r2SCAN ΔSCF on r2SCAN+rVV10 geometries predicts that a Cl atom (in BCl2; bonded to B) of reacted BCl3 (split into BCl2 (on Mo and O) and Cl (on Mo)) on O(2×1)/Mo(110) with threefold-hollow adsorption at θ_O = 0.5 (adsorption density 0.89 nm⁻²) (remark: not checked against measurements; other products may be lower) has a Cl 2p3/2 binding energy plus the adsorbate-free surface's work function minus the 2p3/2 binding energy of Cl bonded to B in gaseous BCl₃ of -1.43 eV, a Cl 2p3/2 XPS shift due to initial-state effects, relative to B-bound Cl in BCl₃ vapor, after adding the work function of the surface without adsorbate of 0.31 eV and a final-state contribution to the Cl 2p3/2 core-level shift relative to Cl bonded to B in gas-phase BCl₃, with the work function of the adsorbate-free surface added of -1.74 eV. r2SCAN ΔSCF on r2SCAN+rVV10 geometries predicts that a Cl atom (bonded to Si of the surface) of the adsorbed product of the step HfCl4 → HfCl3* + Cl* on clean Si(100)-p(2×2) with buckled dimers (adsorption density 0.85 nm⁻²) (remark: not checked against measurements; the product may have lower forms) has a Cl 2p3/2 binding energy minus that of Cl bonded to Hf in gaseous HfCl₄ of -2.10 eV, an initial-state term of ΔEB(Cl 2p3/2) relative to Cl attached to Hf in HfCl₄ gas of -0.31 eV and a final-state contribution to the Cl 2p3/2 core-level shift relative to Cl bonded to Hf in gas-phase HfCl₄ of -1.79 eV. HSE06 ΔSCF on r2SCAN+rVV10 geometries gives a Cl atom (bonded to Ta; Cl-Ta 2.32 Å; one of 4 alike) of intact adsorbed TaCl5 on trimethylsilylated α-cristobalite SiO₂(101) (2.4 OSiMe3/nm², 2.4 OH/nm²) (adsorption density 0.61 nm⁻²) (remark: not checked against measurements; one of several forms of this termination) a Cl 2p3/2 core-electron binding energy shift (ΔCEBE) from Cl attached to Ta by a bond of 2.27 Å in gaseous TaCl₅ of -2.34 eV. PBEsol ΔSCF on r2SCAN+rVV10 geometries predicts that a Cl atom (in ClSi; bonded to Si) of reacted Si2Cl6 (split into ClSi (on W), Cl2Si (on W) and 3 × Cl (on W)) on bare W(110) surface (adsorption density 0.88 nm⁻²) (remark: not checked against measurements; other products may be lower) has a Cl 2p3/2 binding energy plus the adsorbate-free surface's work function minus the 2p3/2 binding energy of Cl bonded to Si in gaseous Si₂Cl₆ of -2.46 eV. PBEsol ΔSCF on r2SCAN+rVV10 geometries predicts that a Cl atom (bonded to Si, and to Zr of the surface) of intact adsorbed SiMe3Cl on (1̄11)-oriented monoclinic ZrO₂ after surface hydroxylation (4.5 × 10¹⁴ OH/cm² in bridging sites) (adsorption density 0.75 nm⁻²) (remark: not checked against measurements; at best metastable, as a reacted form is lower) has a Cl 2p3/2 binding energy minus that of Cl bonded to Si in gaseous SiMe3Cl of -0.59 eV. PBEsol ΔSCF on r2SCAN+rVV10 geometries predicts that a Cl atom (bonded to Si; one of 2 alike) of intact adsorbed SiCl2 on amorphous Al₂O₃ with 7.2 OH groups/nm² (adsorption density 0.90 nm⁻²) (remark: not checked against measurements; one small patch, and a learned potential made the glass; the surface is metastable, as it has a lower form; at best metastable, as a reacted form is lower; a bond of the surface opens) has a Cl 2p3/2 binding energy minus that of Cl bonded to Si in gaseous SiCl₂ of -2.28 eV. RPBE ΔSCF on r2SCAN+rVV10 geometries gives a Cl atom (in AlCl2; bonded to Al, and to Rh of the surface) of reacted AlCl3 (split into AlCl2 (on Rh) and Cl (on Rh)) on bare Rh(111) surface (adsorption density 1.01 nm⁻²) (remark: not checked against measurements; other products may be lower) a Cl 2p3/2 binding energy plus the adsorbate-free surface's work function minus the 2p3/2 binding energy of Cl bonded to Al in gaseous AlCl₃ of -2.80 eV. RPBE ΔSCF on r2SCAN+rVV10 geometries gives a Cl atom (in Cl3Ti; bonded to Ti, and to Si of the surface; one of 2 alike) of reacted TiCl4 (split into Cl3Ti (on Ni and Si) and Cl (on Si)) on bare NiSi(010), in the setting Pnma, whose b is the shortest axis (coverage 0.89 per nm²) (remark: not checked against measurements; the thin slab distorts; the surface is metastable, as it has a lower form; other products may be lower) a Cl 2p3/2 binding energy plus the adsorbate-free surface's work function minus the 2p3/2 binding energy of Cl bonded to Ti in gaseous TiCl₄ of -2.47 eV. HSE06 ΔSCF on r2SCAN+rVV10 geometries gives a Cl atom (bonded to 2 Hf of the surface) of reacted Si2Cl6 (split into Cl4Si2 (on Hf and O) and 2 × Cl (on Hf)) on bare monoclinic HfO2(-111) (coverage 0.76 per nm²) (remark: not checked against measurements; other products may be lower) a Cl 2p3/2 binding energy minus that of Cl bonded to Si in gaseous Si₂Cl₆ of -3.00 eV. RPBE ΔSCF on r2SCAN+rVV10 geometries predicts that a Cl atom (bonded to P; one of 3 alike) of intact adsorbed PCl3 on bare Cu(111) surface (adsorption density 1.14 nm⁻²) (remark: not checked against measurements; at best metastable, as a reacted form is lower) has a Cl 2p3/2 binding energy plus the adsorbate-free surface's work function minus the 2p3/2 binding energy of Cl bonded to P in gaseous PCl₃ of -2.44 eV. r2SCAN ΔSCF on r2SCAN+rVV10 geometries predicts that a Cl atom (bonded to B; accepting 2 H bonds from O) of intact adsorbed BCl3 on amorphous InGaZnO₄ with 6.9 OH groups/nm² (adsorption density 0.86 nm⁻²) (remark: not checked against measurements; one small patch, and a learned potential made the glass; the surface is metastable, as it has a lower form; a bond of the surface opens) has a Cl 2p3/2 binding energy minus that of Cl bonded to B in gaseous BCl₃ of -2.77 eV, an initial-state term of ΔEB(Cl 2p3/2) relative to Cl attached to B in BCl₃ gas of -1.17 eV and a final-state contribution to the Cl 2p3/2 core-level shift relative to Cl bonded to B in gas-phase BCl₃ of -1.60 eV. HSE06 ΔSCF on r2SCAN+rVV10 geometries predicts that a Cl atom (bonded to 3 F, and to N of the surface) of intact adsorbed ClF3 on (0001) surface of β-Si₃N₄ with NH₂ and NH coverages of 6.0 and 6.0 nm⁻² (adsorption density 0.67 nm⁻²) (remark: not checked against measurements; at best metastable, as a reacted form is lower; less sure, as electrons probably drifted into a level that the hole pulls down) has a Cl 2p3/2 CLS relative to Cl coordinated to 3 F in an isolated ClF₃ molecule of -5.44 eV. PBEsol ΔSCF on r2SCAN+rVV10 geometries predicts that a Cl atom (bonded to Ti of the surface) of reacted Si(nPr)Cl3 (split into C3H7Cl2Si (on Ti) and Cl (on Ti)) on bare TiN(100) (coverage 0.86 per nm²) (remark: not checked against measurements; other products may be lower) has a core-level Cl 2p3/2 binding-energy shift (relative to Cl bonded to Si in gaseous Si(nPr)Cl3, after adding the adsorbate-free surface's work function) of -5.17 eV. HSE06 ΔSCF on r2SCAN+rVV10 geometries gives a Cl atom (in Cl3Hf; bonded to Hf; accepting an H bond from O) of the adsorbed product of the step O-H* + HfCl4 → O-HfCl3* + HCl on hydroxylated bixbyite Y2O3(111), with 3.1 bridging OH per nm² (coverage 0.52 per nm²) (remark: not checked against measurements; the product may have lower forms) a Cl 2p3/2 binding energy minus that of Cl bonded to Hf in gaseous HfCl₄ of -3.13 eV. r2SCAN ΔSCF on r2SCAN+rVV10 geometries gives a Cl atom (bonded to Ti; Cl-Ti 2.22 Å) of intact adsorbed TiCl4 on bare CoSi2(111), ending in a Si-Co-Si trilayer (coverage 0.91 per nm²) (remark: not checked against measurements; at best metastable, as a reacted form is lower) a Cl 2p3/2 binding energy plus the adsorbate-free surface's work function minus the 2p3/2 binding energy of Cl bonded to Ti in gaseous TiCl₄ of -2.59 eV, a Cl 2p3/2 XPS shift due to initial-state effects, relative to Ti-bound Cl in TiCl₄ vapor, after adding the work function of the surface without adsorbate of -0.33 eV and a final-state contribution to the Cl 2p3/2 core-level shift relative to Cl bonded to Ti in gas-phase TiCl₄, with the work function of the adsorbate-free surface added of -2.26 eV. r2SCAN ΔSCF on r2SCAN+rVV10 geometries gives a Cl atom (bonded to Al of the surface; accepting 4 H bonds from N) of reacted SiCl4 (split into Cl3H2NSi (with NH2 from the slab, with no bond to the surface) and Cl (on Al)) on AlN(0001), with NH2 on three in four of the top Al atoms and NH3 on the rest (coverage 1.00 per nm²) (remark: not checked against measurements; the slab has an unscreened polarization field; other products may be lower) a Cl 2p3/2 binding energy minus that of Cl bonded to Si in gaseous SiCl₄ of -3.77 eV, an initial-state term of ΔEB(Cl 2p3/2) relative to Cl attached to Si in SiCl₄ gas of -2.23 eV and a final-state contribution to the Cl 2p3/2 core-level shift relative to Cl bonded to Si in gas-phase SiCl₄ of -1.54 eV. HSE06 ΔSCF on r2SCAN+rVV10 geometries predicts that a Cl atom (in ClMoO2; bonded to Mo) of the adsorbed product of the step O-H* + MoO2Cl2 → O-MoO2Cl* + HCl on hydroxylated hexagonal La2O3(0001), with 10.0 OH per nm² (coverage 0.83 per nm²) (remark: not checked against measurements; one of several forms of this termination; the surface is metastable, as it has a lower form; the product may have lower forms; a little less sure, as it converged slowly) has a Cl 2p3/2 binding energy minus that of Cl bonded to Mo in gaseous MoO₂Cl₂ of -4.18 eV. PBEsol ΔSCF on r2SCAN+rVV10 geometries gives a Cl atom (bonded to 3 Ir of the surface) of reacted SiHCl3 (split into Cl2Si (on Ir), H (on Ir) and Cl (on Ir)) on bare Ir(111) surface (adsorption density 0.98 nm⁻²) (remark: not checked against measurements; other products may be lower) a Cl 2p3/2 binding energy plus the adsorbate-free surface's work function minus the 2p3/2 binding energy of Cl bonded to Si in gaseous SiHCl₃ of -2.04 eV. r2SCAN ΔSCF on r2SCAN+rVV10 geometries predicts that a Cl atom (in Cl3Si; bonded to Si; one of 3 alike) of reacted SiCl4 (split into Cl3Si (on As) and Cl (on Ga)) on bare, unpassivated (110) GaAs (adsorption density 0.74 nm⁻²) (remark: not checked against measurements; other products may be lower) has a Cl 2p3/2 binding energy minus that of Cl bonded to Si in gaseous SiCl₄ of -1.70 eV, an initial-state term of ΔEB(Cl 2p3/2) relative to Cl attached to Si in SiCl₄ gas of 0.32 eV and a final-state contribution to the Cl 2p3/2 core-level shift relative to Cl bonded to Si in gas-phase SiCl₄ of -2.02 eV. RPBE ΔSCF on r2SCAN+rVV10 geometries predicts that a Cl atom (bonded to Si, and to Ru of the surface; Cl-Si 2.20 Å, Cl-surface Ru 2.56 Å) of intact adsorbed Si2Cl6 on 0.25 ML O(hcp)/Ru(0001)-(2×2) (adsorption density 0.99 nm⁻²) (remark: not checked against measurements; at best metastable, as a reacted form is lower) has a Cl 2p3/2 binding energy plus the adsorbate-free surface's work function minus the 2p3/2 binding energy of Cl bonded to Si in gaseous Si₂Cl₆ of -2.28 eV. HSE06 ΔSCF on r2SCAN+rVV10 geometries predicts that a Cl atom (in ClMoO2; bonded to Mo) of reacted MoO2Cl2 (split into ClMoO2 (on Ge and Si) and Cl (on Si)) on bare Si0.5Ge0.5(100), with buckled dimers (p(2×2)) (coverage 0.82 per nm²) (remark: not checked against measurements; one random arrangement of the alloy; other products may be lower; less sure, as electrons probably drifted into a level that the hole pulls down) has a Cl 2p3/2 binding energy minus that of Cl bonded to Mo in gaseous MoO₂Cl₂ of -2.59 eV. r2SCAN ΔSCF on r2SCAN+rVV10 geometries gives a Cl atom (bonded to 3 Co of the surface) of reacted SiMe3Cl (split into C2H6Si (on Co), CH3 (on Co) and Cl (on Co)) on bare Co(0001) surface (adsorption density 1.19 nm⁻²) (remark: not checked against measurements; other products may be lower) a core-level Cl 2p3/2 binding-energy shift (relative to Cl bonded to Si in gaseous SiMe3Cl, after adding the adsorbate-free surface's work function) of -1.57 eV, an initial-state part of the Cl 2p3/2 shift (relative to Cl bonded to Si in gaseous SiMe3Cl, after adding the adsorbate-free surface's work function) of 1.66 eV and a final-state (screening) part of the Cl 2p3/2 shift (relative to Cl bonded to Si in gaseous SiMe3Cl, after adding the adsorbate-free surface's work function) of -3.23 eV. r2SCAN ΔSCF on r2SCAN+rVV10 geometries gives a Cl atom (in Cl3Ti; bonded to Ti; one of 2 alike) of the adsorbed product of the step O-H* + TiCl4 → O-TiCl3* + HCl on hydroxylated anatase TiO2(001), with 4.7 terminal OH per nm² (coverage 0.78 per nm²) (remark: not checked against measurements; the real surface's full reconstruction is left out; the product may have lower forms) a Cl 2p3/2 binding energy minus that of Cl bonded to Ti in gaseous TiCl₄ of -2.07 eV, an initial-state term of ΔEB(Cl 2p3/2) relative to Cl attached to Ti in TiCl₄ gas of -0.92 eV and a final-state contribution to the Cl 2p3/2 core-level shift relative to Cl bonded to Ti in gas-phase TiCl₄ of -1.15 eV.